Computed values

DFT (PBEsol) predicts that orthorhombic Ti<sub>3</sub>Ni<sub>2</sub>PdGe<sub>3</sub> (Amm2) has a longitudinal speed of sound in a polycrystal of 6.061 km/s, a transverse speed of sound in a polycrystal of 3.265 km/s and an elastic Debye temperature of 449.5 K. rVV10 gives MgTe (R-3m) (-2% uniaxial strain along [11-20]) a calculated smallest direct gap of 1.821 eV. When unstrained MgTe (zincblende, F-43m) is measured, the band gap is 3.4 eV (direct, low temperature). DFT (PBEsol) gives W3Mo5 (C2) (on the lattice of Ta3Mo5) a phonon-limited resistivity at 300 K of 6.6 μΩ cm. PBEsol+SOC predicts that Re2CoGa (F-43m) has a density of states within about 0.2 eV of the Fermi level of 0.475 states/eV per atom, a largest spin moment on one atom of 1.312 μB and a largest orbital moment on one atom, in size of 0.075 μB. DFT (PBEsol) gives rhombohedral LiYSeTe (R3m) (remark: without LO-TO splitting) a highest zone-center phonon of 246 cm⁻¹. GFN1-xTB (tight binding) gives cubic Cu<sub>7</sub>Si (Fm-3m) (-0.5% strain applied along the [110] axis) an energy relative to the unstrained cell of 0.058 meV/atom and a uniaxial stress, positive in tension of -0.311 GPa. HSE06 hybrid DFT predicts that Cr3Ge (Pm-3n) (-1.5% biaxial strain in the (111) plane) has a density of states within about 0.2 eV of the Fermi level of 0.531 states/eV per atom, an energy relative to the unstrained cell of 8.227 meV/atom and a mean in-plane stress, positive in tension of -7.791 GPa. DFT (PBEsol) gives Pt2CuB (Imma) a formation energy of -0.06 eV per atom. r2SCAN meta-GGA gives GaBAs2 (R3m) (-0.5% biaxial strain in the (10-10) plane) a volume of 18.0 Å³ per atom. HSE06 hybrid DFT gives rhombohedral Lu<sub>2</sub>AsBi (R-3m) a bulk modulus of 70 GPa. WC gives NiFe (C2/m) a magnetic moment of 1.56 μB per atom. In the lab, Fe0.5Ni0.5 (alloy, Fm-3m) shows a saturation moment per atom of 1.56 μB (single crystal, 300 K, disordered, volume magnetization). r2SCAN meta-GGA predicts that SrPt2Zn3 (P6/mmm) (+3.38% shear strain between [11-20] and [1-100]) has a lowest optical phonon at the zone centre (negative if imaginary) of 78.66 cm⁻¹.